First-principles data

| Formula | Symmetry | Case | Method | Remark | H − H(I4/mmm) [meV per atom] |
|---|---|---|---|---|---|
| stishovite (SiO2) | No. 136 | at 6 gigapascals | non-SCC DFTB (tight binding) | - | -189.9 |
| orthorhombic V2O5 | No. 59 | at 5 gigapascals | PBE+U | - | -256.8 |
| Al2Cu | I4/mcm | at 9 GPa | PBE | doubtful: it includes the strain energy of another functional's geometry | -53.86 |